## Ni9Be2Ge4 [I-42m, No. 121]
r2SCAN results
net spin moment: 0.0 μB/atom

## YMgSiO4F [C2/c, No. 15]
r2SCAN+rVV10 results
net spin moment: 0.0 μB/atom

## LaAl2Ge2 [P-3m1, No. 164]
r2SCAN results
net spin moment: 0.0 μB/atom

## Mg3In2Te4 [P-3m1, No. 164]
r2SCAN+rVV10 results
net spin moment: 0.0 μB/atom